Computed values

wurtzite-type Al0.83Sc0.17N with gadolinium substituted on 16.7% of the cation sites, zero stress, single Al32Sc8Gd8N48 SQS, monodomain state
functional: HSE
remark: the same calculation in r2SCAN+rVV10 missed its lab check
d33: 15.9 pm/V
d31: -6.4 pm/V
d15: -4.0 pm/V
effective thin-film piezoelectric constant d33,f, clamped in plane, along c: 9.04 pm/V

wet-etch step in which HF in water breaks the Ge-Si bond of the SiGe cluster model GeH3-SiH3, direct mechanism with no adduct intermediate, 3 additional explicit waters, etchant concentration 1 mol/L
functional: ωB97M-V/SMD//B3LYP-D4
remark: this method missed its lab check
Gibbs free energy of association of the separated reactants into the reactant complex at 25 °C: 26.4 kJ/mol
Gibbs energy at 25 °C of the activated complex (forming Ge···F, breaking Ge···Si, transfer of H) minus that of the isolated reactants: 169.6 kJ/mol
Gibbs free energy change from the separated reactants to the product complex at 25 °C: 10.7 kJ/mol

the reaction cyclo[CCCH2CH2CCHCH2CH2]* + O* → cyclo[CCCH2CH2CCCH2CH2]* + OH* on Ir(211)
functional: harmonic transition-state theory on RPBE//rev-vdW-DF2
remark: a much lower path may exist
log10 k_fwd (s⁻¹ per site, unit coverages) at 200 °C: -10.7
log10 k_fwd (s⁻¹ per site, unit coverages) at 300 °C: -6.6
log10 k_fwd (s⁻¹ per site, unit coverages) at 400 °C: -3.6
base-10 logarithm of the per-site reverse rate constant in s⁻¹ at 300 °C and unit coverages: 0.9

(101)-oriented alpha-cristobalite SiO2 with 4.9 Q3 Si-OH surface sites per nm², band of the C-H stretch of CH2 bonded to C and N (the higher in wavenumber of 2 such; one mode per cell) at the reacting site after the step O-H* + Hf(NEtMe)4 → O-Hf(NEtMe)3* + HNEtMe, 1.6 nm² supercell
functional: r²SCAN+rVV10
remark: not checked against measurements; the product may have lower forms
absolute IR intensity A per cell (E-field perpendicular to the surface): 6.4 km/mol

CO2 on O-precovered Rh(111) (6.0 O/nm²), 1.01 nm² surface supercell
functional: r²SCAN+rVV10//rev-vdW-DF2
remark: the same calculation in rev-vdW-DF2 missed its lab check on clean surfaces; the slab's lower magnetic state isn't used
adsorption energy E_ads (negative = bound): -0.44 eV
ΔE_ads relative to the clean surface (positive = weaker adsorption): -0.17 eV

Hf(MeCp)2Me(OMe) adsorbed on Si(100)-(2×1), with one H on each dimer atom, coverage 0.42 per nm², intact
functional: RPBE-D3//r²SCAN+rVV10
remark: not checked against measurements
adsorption energy (negative if bound): -0.58 eV

a-InZnO (In:Zn = 1:1), In atom (bonded to 5 O at 2.04 to 2.33 Å), quenched structure 2, no defects
functional: r²SCAN
remark: such values missed their lab check, which had only other elements; a learned potential made the glass; the sign means little, as η is near 1
¹¹⁵In nuclear quadrupole coupling constant (C_Q): -276 MHz
EFG tensor asymmetry: 0.99

rhombohedral germanium telluride, Pt interstitial (Pt_i)
functional: DD-RSH-CAM
remark: a lower state may be missing; a further charge may be stable; this method missed its lab check
stable dopant charge state q (the only one): 0.00 e

clean W(110) surface, reaction [C2H3O2]* + Zr(NMe2)4 → NMe2* + [C2H3O2]Zr(NMe2)3* (Zr(NMe2)4 = tetrakis(dimethylamido)zirconium) at a full inhibitor layer of acetic acid (bound by AcOH → C2H3O2* + ½ H2; 7.4 per nm²), 1.48 nm² surface unit cell
functional: r²SCAN+rVV10
remark: not checked against measurements; from a constrained structure, not a true saddle
energy of the transition state with respect to the separated reactants: 6.48 eV
transition-state energy relative to the adsorbed state: 7.09 eV

gas-phase reaction Ti(NMe2)4(CO) → Ti(NMe2)4 + CO
functional: ωB97M(2)//PBE0-D3(BJ)
remark: not checked against measurements; a ligand is only loosely held
DH_298 (bond dissociation enthalpy): 8.0 kJ/mol

the reaction Si(CH3)(OH)* → SiCH3* + OH* on Mo(110)
functional: rev-vdW-DF2
Si–O distance in the transition state, breaking bond: 2.44 Å
magnitude of the TS imaginary frequency with the slab atoms held fixed: 143 cm^-1
net atomic Bader charges summed over the adsorbate in the transition state: -0.58 e
ZPE correction to the forward barrier: -0.03 eV

SiICH3* → SiCH3* + I* on the Si-terminated (10-11) surface of hexagonal MoSi2
functional: rev-vdW-DF2
remark: this method missed its lab check
activation energy (E_a) relative to the adsorbed reactant state: 0.29 eV

copper (Cu) (space group Fm-3m), (111)[11-2] shear superimposed on a constant hydrostatic tensile stress of 2 GPa, other stress components relaxed, stress and strain relative to the hydrostatic state
functional: r²SCAN
length of the most stretched Cu–Cu bond at 12.2% shear strain: 2.671 Å
length of the most stretched Cu–Cu bond at 13.1% shear strain: 2.681 Å
length of the most stretched Cu–Cu bond at 14% shear strain: 2.690 Å
length of the most stretched Cu–Cu bond at 15.8% shear strain: 2.710 Å
length of the most stretched Cu–Cu bond at 17.5% shear strain: 2.730 Å

thermal ALD of Ru on Ru(0001) from RuCl4, then (CH3)3CNH2, doses: 10 Pa for 2 s then 100 Pa for 10 s, with 5 s purges
functional: a mean-field microkinetic model on r²SCAN+rVV10//rev-vdW-DF2 (worse than guessing on published processes)
remark: this model missed its lab check; the precursor may be bound too weakly, as this method favours another spin; unlimited, CVD-like growth from an endless supply of gas
net Ru gain per ALD cycle at a substrate temperature of 300 °C: 0.80 atoms/nm²

the gas-phase addition MoO2F2 + Si2H6 → MoO(SiH3O)(SiH3)F2
functional: PBE0-D3(BJ)//ωB97X-D3(BJ)
remark: not checked against measurements
enthalpy of reaction at 298 K: -55.7 kJ/mol

the aqueous equilibrium [Cu(H2O)4]⁺ ⇌ [Cu(OH)(H2O)] + 2 H2O + H⁺
functional: ωB97M-V/SMD//B3LYP-D4 with 12 explicit outer waters plus a DLPNO-CCSD(T) correction found without them
remark: the same calculation in ωB97M-V/SMD missed its lab check; the method's mean absolute error on like measurements is 1.9 log units
acidity constant pK_a at 25 °C: 3.8